Within MACE-MPA-0 (machine-learned potential), In in Fm-3m is found to have a G_Hill of 3.28 GPa, a Young's modulus E in the Hill approximation of 9.47 GPa, a second-order elastic constant C11 of 31.07 GPa, a second-order elastic constant C12 of 28.15 GPa and a second-order elastic constant C44 of 5.58 GPa. Experiment gives In (I4/mmm) a shear modulus of 3.7 GPa. Experiment gives In (face-centered tetragonal, I4/mmm) a Young's modulus of 11 GPa (298 K).